Simulation summary

isolated In adatom on Ir(100) by r2SCAN+rVV10 → nearest-neighbor Ir distance at the lowest-energy site 2.74 Å, height h at the preferred adsorption site, above the top atom of the clean surface 1.96 Å, Bader charge q in the most favorable site 0.61 e, size of the adatom's Hirshfeld spin moment at its lowest-energy binding site 0.00 μB